Computed values

a 4-atom Ti cluster on Rh(111), lowest form found, unreacted with the surface
functional: r2SCAN+rVV10
remark: this method missed its lab check; the slab's magnetism may be an artefact
energy gain per atom on clustering of isolated adatoms (positive if clustering is favorable): -0.27 eV
single-atom removal energy, referenced to an isolated adatom on the surface: -0.41 eV
E_form per atom (vs. bulk metal): -1.05 eV
per-atom atomisation energy of the adsorbed cluster into gas-phase atoms, leaving the clean slab: 5.93 eV

cluster of 4 bismuth atoms on the tungsten (110) surface with half a monolayer of oxygen ordered (2×1) in threefold hollow sites, lowest form found, unreacted with the surface
functional: RPBE
remark: the same calculation in r2SCAN+rVV10 missed its lab check; a larger cell may hold a lower, longer shape; a cluster changed between flat and heaped in this method; the flat form isn't level
energy gain per atom on clustering of isolated adatoms (positive if clustering is favorable): -0.20 eV
single-atom removal energy, referenced to an isolated adatom on the surface: -0.63 eV
per-atom atomisation energy of the adsorbed cluster into gas-phase atoms, leaving the clean slab: 2.13 eV
splitting energy into 2-atom + 2-atom adsorbed clusters: -0.66 eV

Zn_6 on Si(111):CH3, one CH3 per outermost Si atom, lowest form found, unreacted with the surface
functional: r2SCAN+rVV10
remark: this method missed its lab check; may include a change of the surface itself; a larger cell may hold a lower, longer shape
energy gain per atom on clustering of isolated adatoms (positive if clustering is favorable): 0.35 eV
single-atom removal energy, referenced to an isolated adatom on the surface: 0.45 eV
E_form per atom (vs. bulk metal): 1.23 eV
per-atom atomisation energy of the adsorbed cluster into gas-phase atoms, leaving the clean slab: 0.46 eV
splitting energy into 4-atom + 2-atom adsorbed clusters: 0.67 eV
splitting energy into 3-atom + 3-atom adsorbed clusters: 1.00 eV

a 6-atom Fe cluster on bare RuO2(110), lowest form found, unreacted with the surface
functional: RPBE
remark: the same calculation in r2SCAN+rVV10 missed its lab check; rests on an intact structure that is metastable against reacting with the surface; the slab's magnetism may be an artefact
energy gain per atom on clustering of isolated adatoms (positive if clustering is favorable): 0.16 eV
single-atom removal energy, referenced to an isolated adatom on the surface: -0.02 eV
E_form per atom (vs. bulk metal): 0.77 eV
per-atom atomisation energy of the adsorbed cluster into gas-phase atoms, leaving the clean slab: 3.50 eV
splitting energy into 4-atom + 2-atom adsorbed clusters: 0.39 eV
splitting energy into 3-atom + 3-atom adsorbed clusters: 0.41 eV

Mg_4 cluster on α-cristobalite SiO2(101) with 4.9 single silanols per nm², lowest form found, unreacted with the surface
functional: r2SCAN+rVV10
remark: this method missed its lab check
energy gain per atom on clustering of isolated adatoms (positive if clustering is favorable): 0.49 eV
E_form per atom (vs. bulk metal): 1.14 eV
per-atom atomisation energy of the adsorbed cluster into gas-phase atoms, leaving the clean slab: 0.68 eV
splitting energy into 2-atom + 2-atom adsorbed clusters: 1.55 eV